clean Ru(0001), reaction [C4H8O3P]H* + RuO4 → [C4H8O3P]ORuO2(OH)* at a full inhibitor layer of butylphosphonic acid (bound by BuPO3H2 → PC4H10O3* + ½ H2; 5.7 per nm²), 1.57 nm² periodic slab model by r²SCAN+rVV10 (remark: the reference layer relaxed to a lower form) => net Bader charge of the reacting C atom at the TS -0.12 e, net Bader charge of the reacting H atom at the TS 0.48 e
bare Mo(110), reaction EtI → I* + C2H5* (EtI = iodoethane), 1.12 nm² cell by r²SCAN+rVV10 => net Bader charge of the reacting C atom at the TS -0.10 e, net Bader charge of the reacting I atom at the TS -0.30 e